Computed values

Compound  Space group  Method  Result
Ti2NbPd  Fm-3m  DFT (PBEsol)  elastic constant C44 49.52 GPa; Drude plasma energy (mean over directions) 4.475 eV; resistivity times mean free path, ρλ (mean over directions) 8.715 10⁻¹⁶ Ω m²; Poisson's ratio (Hill average) 0.334; longitudinal speed of sound in a polycrystal 5.567 km/s; transverse speed of sound in a polycrystal 2.777 km/s
GaZr4C2P  No. 187  PET-OMAD-S (machine-learned potential)  elastic constant C44 109.5 GPa; Poisson's ratio (Hill average) 0.231; longitudinal speed of sound in a polycrystal 6.424 km/s; transverse speed of sound in a polycrystal 3.802 km/s; elastic Debye temperature 498.2 K
ZnIrCu2  No. 123  SevenNet-0 (machine-learned potential)  elastic constant C44 66.55 GPa; Poisson's ratio (Hill average) 0.397; longitudinal speed of sound in a polycrystal 4.121 km/s; transverse speed of sound in a polycrystal 1.706 km/s; elastic Debye temperature 244.3 K
AlIrOsZr  No. 216  DFT (PBEsol)  elastic constant C44 122.1 GPa; Poisson's ratio (Hill average) 0.283; longitudinal speed of sound in a polycrystal 5.409 km/s; transverse speed of sound in a polycrystal 2.975 km/s; elastic Debye temperature 396.8 K
Zn4Hg2S3Se3  No. 156  PET-OMAD-S (machine-learned potential)  elastic constant C44 20.29 GPa; Poisson's ratio (Hill average) 0.335; longitudinal speed of sound in a polycrystal 3.934 km/s; transverse speed of sound in a polycrystal 1.959 km/s; elastic Debye temperature 231.1 K
AuIn2AsTe2  I-4m2  BEEF-vdW  elastic constant C44 19.66 GPa; Poisson's ratio (Hill average) 0.337; longitudinal speed of sound in a polycrystal 3.080 km/s; transverse speed of sound in a polycrystal 1.526 km/s; elastic Debye temperature 157.9 K
ordered Ca0.25Ba0.75  No. 225  DFT (PBEsol)  elastic constant C44 11.67 GPa; Poisson's ratio (Hill average) 0.266; longitudinal speed of sound in a polycrystal 2.262 km/s; transverse speed of sound in a polycrystal 1.277 km/s; elastic Debye temperature 112.6 K
CuAgLa2  No. 225  HSE06 hybrid DFT  elastic constant C44 21.54 GPa; Poisson's ratio (Hill average) 0.330; longitudinal speed of sound in a polycrystal 3.328 km/s; transverse speed of sound in a polycrystal 1.678 km/s; elastic Debye temperature 187.1 K
Al2InP2As  No. 119  PET-OMAD-S (machine-learned potential)  elastic constant C44 44.96 GPa; Poisson's ratio (Hill average) 0.292; Vickers hardness (empirical estimate) 5.198 GPa; longitudinal speed of sound in a polycrystal 5.623 km/s; transverse speed of sound in a polycrystal 3.046 km/s; elastic Debye temperature 356.9 K
Sc2SnSe  R-3m  MACE-MPA-0 (machine-learned potential)  elastic constant C44 61.07 GPa; Poisson's ratio (Hill average) 0.292; longitudinal speed of sound in a polycrystal 4.648 km/s; transverse speed of sound in a polycrystal 2.521 km/s; elastic Debye temperature 296.1 K
CuZrMg2  No. 139  EAM (force field)  elastic constant C44 52.95 GPa; Poisson's ratio (Hill average) 0.340; longitudinal speed of sound in a polycrystal 5.218 km/s; transverse speed of sound in a polycrystal 2.572 km/s; elastic Debye temperature 322.8 K
Al2Ga3P2Sb3  No. 160  PET-MAD-S 1.6 (machine-learned potential)  elastic constant C44 31.06 GPa; Poisson's ratio (Hill average) 0.259; Vickers hardness (empirical estimate) 5.120 GPa; longitudinal speed of sound in a polycrystal 4.814 km/s; transverse speed of sound in a polycrystal 2.744 km/s; elastic Debye temperature 308.7 K
Zn6S3Se2Te  No. 115  Stillinger-Weber (force field)  elastic constant C44 42.07 GPa; Poisson's ratio (Hill average) 0.326; longitudinal speed of sound in a polycrystal 5.348 km/s; transverse speed of sound in a polycrystal 2.720 km/s; elastic Debye temperature 321.4 K
AlMoSb  No. 107  PET-OMAD-S (machine-learned potential)  elastic constant C44 124.9 GPa; Poisson's ratio (Hill average) 0.193; longitudinal speed of sound in a polycrystal 6.130 km/s; transverse speed of sound in a polycrystal 3.783 km/s; elastic Debye temperature 485.1 K
ZrInAl2  P4/mmm  PET-OMAD-S (machine-learned potential)  elastic constant C44 57.44 GPa; Poisson's ratio (Hill average) 0.309; longitudinal speed of sound in a polycrystal 5.089 km/s; transverse speed of sound in a polycrystal 2.676 km/s; elastic Debye temperature 337.3 K
ZnCd3STe3  No. 156  PET-MAD-S 1.6+D3(BJ) (machine-learned potential)  elastic constant C44 13.15 GPa; Poisson's ratio (Hill average) 0.345; longitudinal speed of sound in a polycrystal 3.472 km/s; transverse speed of sound in a polycrystal 1.688 km/s; elastic Debye temperature 181.0 K